{"compound": "monoclinic Ba₂V₅O₈(PO₄)₄", "space_group": "Cm, #8", "method": "HSE06 hybrid DFT", "maximum absolute site-projected moment within V spheres [μB]": 0.66}
{"compound": "monoclinic Na₂MgMnF₆", "space_group": "P2₁/c, #14", "method": "HSE06 hybrid DFT", "maximum absolute site-projected moment within Mn spheres [μB]": 4.27}